r2SCAN+SOC predicts that CaLa$_2$Mg$_3$ (P4/mmm) has an E$_f$ of -0.11 eV/atom.
rVV10 predicts that PdTa$_2$ (P4/nmm) has a N(E) within ~0.2 eV of E$_F$ of 0.824 states/eV per atom.
DFT (LDA) predicts that O$_2$Ti(B) (uniaxial strain ∥ [001]: +1%) has an energy difference ΔE with respect to the unstrained lattice of 0.787 meV atom⁻¹ and a uniaxial tensile stress (negative in compression) of 2.205 GPa.
MS2 gives ordered AlP$_{0.5}$As$_{0.5}$ (P2$_1$/m) (remark: doubtful: it includes the strain energy of another functional's geometry) an E$_f$ of -0.40 eV/atom.
GAM predicts that BCd$_2$Cl$_2$O$_3$Rb (R32) has a m$_e$* of 0.50 m0.
MACE-MPA-0 (machine-learned potential) gives C$_4$FeLa$_2$Mo$_3$ (C222) (remark: doubtful: the cell is unstable against strain in DFT) a bulk elastic modulus of 122 GPa.
DFT-PBEsol predicts that GeN$_4$SiZn$_2$ (I$\bar{4}$) has a Voigt–Reuss–Hill shear modulus of 108.1 GPa, a VRH Young's modulus of 274.2 GPa, a C$_{11}$ of 287.7 GPa, a C$_{12}$ of 145.0 GPa and a C$_{13}$ of 158.3 GPa.
rev-vdW-DF2 predicts that NbReTa$_2$ (Fm$\bar{3}$m) has a N(E) within ~0.2 eV of E$_F$ of 0.747 states/eV per atom and an average band velocity magnitude at E$_F$ of 6.333 10⁵ m/s.